At the r²SCAN+rVV10 level, barium-doped ZrO₂, monoclinic P21/c polymorph, 6.25% cation-site substitution, 3.12% of O sites vacant as compensation (clamped to the polar phase's (001) plane at -2% biaxial strain, in its own lowest orientation, one quasi-random Zr30Ba2O62 cell) shows a mean bond distance of Ba to its bonded neighbours of 2.572 Å.